First-principles data

With HSE06, we obtain for Pb3SSe3Sn(010) (Cm) (6.4 Å thin film) a surface formation energy of 0.4 J m⁻².

With HSE06, we obtain for Au3V(100) (P4/nmm) (4.7 Å thin film) (remark: doubtful: it includes the strain energy of another functional's geometry) a surface formation energy of 1.1 J m⁻².

Calculations on Ag2AuSn(100) (I-4m2) (6.5 Å thin film) with r2SCAN yield a surface formation energy of 0.8 J m⁻².

Calculations on the (110) surface of CdGeN2 (I-42d) (8.6 Å film) with vdW-DF-C09 (remark: doubtful: it includes the strain energy of another functional's geometry) yield a surface formation energy of 1.9 J m⁻².

With r2SCAN, we obtain for Ga2Ge2O7(010) (P2_1/c) (9.7 Å thin film) a surface formation energy of 1.1 J m⁻².

Calculations on the (10-10) surface of La4AsTe3 (R-3m) (6.4 Å film) with PBEsol yield a surface formation energy of 1.0 J m⁻².

With r2SCAN, we obtain for Cu5GePd6(010) (Cmmm) (18.9 Å thin film) a surface formation energy of 1.6 J m⁻².

With r²SCAN+SOC, we obtain for AgSn4(101) (P4/nbm) (8.8 Å thin film) (remark: doubtful: it includes the strain energy of another functional's geometry) a surface formation energy of 0.4 J m⁻².

Calculations on Mg2Pb2Se3Te(010) (P1) (4.2 Å thin film) with HSE06 yield a surface formation energy of 0.2 J m⁻².

With MACE-MPA-0 (machine-learned potential), we obtain for BaPPd(11-20) (P6_3/mmc) (8.3 Å thin film) a surface formation energy of 0.8 J m⁻².

With MACE-MPA-0 (machine-learned potential), we obtain for AsRuSb(010) (P2_1/c) (9.6 Å thin film) a surface formation energy of 1.1 J m⁻².

Calculations on the (100) surface of SrZn2Sn2 (P21/m) (18.7 Å film) with r²SCAN+rVV10 yield a surface formation energy of 0.8 J m⁻².